Calculated properties

Sn6AuCo (R-3)
functional: PBEsol
density of states within about 0.4 eV of the Fermi energy: 0.529 states/eV per atom

NbS2Br2 (C2/m)
functional: MVS
computed band gap: 1.7 eV

Ga5P2As2Sb (C2), (100) surface, 17.9 Å film
functional: HISS
electron affinity (EA): 3.6 eV

GeCu2O4 (Fddd), tantalum-on-germanium substitution, 1 in 4
functional: SCAN+rVV10
remark: not the ground state; doubtful: it includes the strain energy of another functional's geometry
substitution energy: -3.4 eV

GaInSc4N2 (P-6m2), (11-20) surface, 8.0 Å film
functional: HSE06
density of states within about 0.2 eV of the Fermi energy: 0.441 states/eV per atom

HfNiAl (P-62m), (10-10) surface, 17.7 Å film
functional: r2SCAN
average nearest-neighbour interatomic distance: 2.528 Å
geometric slab thickness excluding atomic radii: 16.41 Å
smallest interatomic separation: 2.406 Å

Hg2CdTe3 (Cc)
functional: N12
remark: doubtful: it includes the strain energy of another functional's geometry
formation energy per atom: -0.2 eV/atom

D019 Ir3W (P6_3/mmc), zinc-on-iridium substitution, 1 in 18
functional: HISS+SOC
density of states within about 0.4 eV of the Fermi energy: 0.413 states/eV per atom

HgCd2S3 (Imm2)
functional: r2SCAN
median photon energy of the optical transitions: 5.405 eV

NiAg2Cu2Ir2 (Cm)
functional: MACE-MPA-0 (machine-learned potential)
Debye temperature (elastic): 268.1 K

B2NP (P-4m2)
functional: HISS
computed minimum direct band gap: 2.692 eV

Ti2C (P-3m1), neutral carbon vacancy, 27-atom cell
functional: r2SCAN
density of states within about 0.4 eV of the Fermi energy: 0.846 states/eV per atom